First-principles data

trigonal Hf2ZrC2N [P3m1, no. 156], +2.4% biaxial strain in the (0001) plane, other dimensions held by RPBE -> density of states within about 0.2 eV of the Fermi energy 0.176 states/eV per atom
orthorhombic HfGeSi2O8 [Imm2, no. 44], +2% biaxial strain in the (001) plane, other dimensions held by GGA-PBEsol -> orientationally averaged effective hole mass (harmonic average) 1.656 mₑ, strain-induced change in total energy 10.60 meV/atom, average in-plane stress (σxx + σyy)/2 (tensile > 0) 8.754 GPa
monoclinic Tl6AsSbO6 [Cm, no. 8], at 3 GPa by GGA-PBE -> mean atomic volume 20.1 Å3/atom
rhombohedral AgNa7O4 [R-3m, no. 166] by GGA-PBEsol -> elastic tensor component C11 49.14 GPa, elastic tensor component C12 29.97 GPa, elastic tensor component C13 25.38 GPa, elastic tensor component C33 46.91 GPa, elastic tensor component C44 1.37 GPa
monoclinic AsPO5 [Cc, no. 9] by GGA-PBE -> ΔHf -1.44 eV/atom
orthorhombic Co2Cd2N [Cmmm, no. 65] by PET-OMat-S (machine-learned potential) (remark: not the ground state) -> θD^el 237.9 K
wurtzite InN [P63mc] by GGA-PBEsol -> softest optical mode frequency at q = 0 (negative if unstable) 83.67 cm^-1
AgNbO3 [Pm-3m] by HSE06@PBE -> theoretical VBM–CBM gap 3.34 eV; vs expt.: AgNbO3 (phase not stated): band gap 2.7 eV